{"compound": "AlMe2(OiPr) adsorbed on bare Ni(111)", "system": "coverage 1.20 × 10¹⁴ cm⁻², molecular state", "method": "r²SCAN+rVV10", "remark": "at best metastable, as a reacted form is lower in r2SCAN+rVV10", "shortest Al-Ni bond length between adsorbate and surface [angstrom]": 2.34, "shortest C-Ni bond length between adsorbate and surface [angstrom]": 2.12, "largest-magnitude change in Al-C bond length on adsorption (signed) [angstrom]": 0.204, "largest-magnitude change in C-H bond length on adsorption (signed) [angstrom]": 0.027, "largest-magnitude change in Al-O bond length on adsorption (signed) [angstrom]": 0.017}
{"compound": "Al(C2H5)(2,4-pentanedionate) on NiAl(110) with Al/Ni termination", "system": "acac: acetylacetonate", "method": "rev-vdW-DF2", "minimum adsorbate–surface Al–Ni distance [angstrom]": 2.44, "shortest Al(adsorbate)–Al(surface) bond length [angstrom]": 3.09, "Al–C bond distance in the adsorbate [angstrom]": 1.98, "r_max(C–C), adsorbate-internal bonds [angstrom]": 1.54, "Al–O bond distance in the adsorbate [angstrom]": 1.85, "longest C-O bond length in the adsorbate [angstrom]": 1.30}